DFT results

With TASK, we obtain for Ir₁₀CoNi [I4/mmm, No. 139] a density of states within about 0.4 eV of the Fermi level of 0.899 states/eV per atom, a spin polarisation near the Fermi level of -2.86 % and a largest spin moment on one atom of 2.267 μB. Calculations on Zr₃Si₅ [P6̄2m, No. 189] with LAK yield a volume of 17.0 Å³/atom. Calculations on Lu₄N₂Te₂Se [C2/m, No. 12] with HSE06 yield a calculated band gap of 1.58 eV. Calculations on BaMg₂Zn [R3m, No. 160] with PBEsol yield a volume of 29.8 Å³/atom.